Simulation summary

* monoclinic Mg₃ZnS₄ (space group C2/m, monoclinic), ε_biax = +1.2% in the (010) plane: DFT-PBEsol calculated smallest direct gap 1.848 eV
* Cs2Se3 (space group Cmc21), on the lattice of Cs2Te3: HSE06@PBE calculated smallest direct gap 1.745 eV
* rhombohedral GeSi₄C₅ (space group R3m, rhombohedral), constrained to the SnSi₄C₅ lattice: DFT (LDA) calculated smallest direct gap 2.657 eV
* Ti2Se3S, sheet: PW91 calculated smallest direct gap 0.568 eV